First-principles data

formula  symmetry  functional  remark  result
film of orthorhombic AlTaO4(010) on tetragonal FeF2(001)  -  r²SCAN+rVV10  -  work of separation 2.43 J/m²; shortest distance across 1.92 Å; interface dipole 0.904 eV
ScCrC2  P63/mmc  r²SCAN+rVV10  -  work of adhesion to MgO(001) by r2SCAN+rVV10 0.90 J/m²; wetting ratio with MgO(001) by r2SCAN+rVV10 0.18
Pca21 PtGeSe(010) on F-43m TiCoSb(100)  -  r²SCAN+rVV10  -  work of separation 2.17 J/m²; shortest distance across 2.54 Å; interface dipole 1.27 eV
1L-WSeS/1L-PdSe2  -  r²SCAN+rVV10  -  binding energy 15.8 meV/Å²; spacing 3.30 Å; interface dipole 0.00785 eV
tetragonal Cu2ZnGeS4(001) grown on cubic Si(110), lattice match 3  -  r²SCAN+rVV10 with HSE06 band edges  -  valence offset (film less substrate) 0.000194 eV; conduction offset (film less substrate) 0.546 eV
In0.125Ga0.875As/AlAs0.3125P0.6875 on GaAs(001)  -  HSE06+SOC  -  electron barrier from the first layer into the second -0.0509 eV; hole barrier from the first layer into the second 0.842 eV; calculated first layer's gap 1.09 eV; calculated second layer's gap 1.88 eV
1L-SnO/1L-antimonene  -  r²SCAN+rVV10 with HSE06 band edges  -  electron barrier from the lower sheet into the upper 1.20 eV
Fm-3m NiSi2(111) on C2/c Nb2O5(111)  -  r²SCAN+rVV10  this method failed a lab check: work of separation  work of separation 1.07 J/m²
orthorhombic Zn2SnO4(010) [spinel (110)] grown on cubic CsBr(110)  -  r²SCAN+rVV10 with HSE06 band edges  -  valence offset (film less substrate) 0.827 eV; conduction offset (film less substrate) -1.92 eV
scheelite-type HfGeO4(112) contacted by orthorhombic PtSi(100)  -  r²SCAN+rVV10 with HSE06 band edges  this method failed a lab check: a barrier's change between two metals on one substrate  electron barrier 2.01 eV; hole barrier 4.23 eV
rhombohedral Ca2MgNi16  R3m  r²SCAN  -  bulk modulus 146 GPa
orthorhombic MgCd2S3  Cmc21  HSE06  -  calculated band gap 2.9 eV